First-principles data

Crystal, Symmetry, Case, Theory, Remark, Result
orthorhombic PbCO3, No. 59, keeping the BaCO3 lattice, TASK, doubtful, hole effective mass (harmonic mean over directions) 2.916 mₑ
Ge3SiC4, P-6m2, "+2% uniaxial strain along [11-20], other dimensions held", HLE16, -, hole effective mass (harmonic mean over directions) 0.941 mₑ
hexagonal BiTlSeTe, No. 187, -, DFT (PBEsol), -, hole effective mass (harmonic mean over directions) 0.130 mₑ; G_VRH 17.99 GPa; aggregate Young's modulus Y (VRH) 46.66 GPa; c11 59.31 GPa; c12 28.86 GPa
rhombohedral HfSHCl, No. 160, -, rVV10, -, hole effective mass (harmonic mean over directions) 0.897 mₑ; G_VRH 26.36 GPa; aggregate Young's modulus Y (VRH) 66.69 GPa; c11 168.6 GPa; c12 49.93 GPa
GaAl4AsSb4, Imm2, at 2 GPa, TASK, -, hole effective mass (harmonic mean over directions) 0.228 mₑ
tetragonal Ba2ScAgO4, No. 123, -, r2SCAN meta-GGA, -, hole effective mass (harmonic mean over directions) 0.915 mₑ; G_VRH 35.97 GPa; aggregate Young's modulus Y (VRH) 95.38 GPa; c11 172.0 GPa; c12 51.43 GPa
orthorhombic CuNCO, No. 63, at 8 GPa, TASK, -, hole effective mass (harmonic mean over directions) 1.012 mₑ
hexagonal SnC, No. 186, uniaxial strain ∥ [11-20]: -0.8%, r2SCAN meta-GGA, -, hole effective mass (harmonic mean over directions) 0.238 mₑ; E_strain 0.833 meV atom⁻¹; uniaxial stress (tension positive) -1.963 GPa
NaLiV2Se3S, C2/m, +3% biaxial strain in the (001) plane, r2SCAN meta-GGA, -, hole effective mass (harmonic mean over directions) 1.273 mₑ; E_strain 13.86 meV atom⁻¹; average of the two in-plane principal stresses (tension taken as positive) 4.015 GPa
tetragonal NaHg2GaS4, No. 121, "(001)-plane biaxial strain: +2.25%, cell clamped out of plane", r2SCAN meta-GGA, -, hole effective mass (harmonic mean over directions) 0.376 mₑ; E_strain 8.188 meV atom⁻¹; average of the two in-plane principal stresses (tension taken as positive) 2.332 GPa
triclinic MgGaScSe2STe, No. 1, -, r2SCAN meta-GGA, -, hole effective mass (harmonic mean over directions) 1.058 mₑ
monoclinic Ta2O5, No. 12, "(010) biaxial strain, ε = -2.25%", LAK, -, hole effective mass (harmonic mean over directions) 1.315 mₑ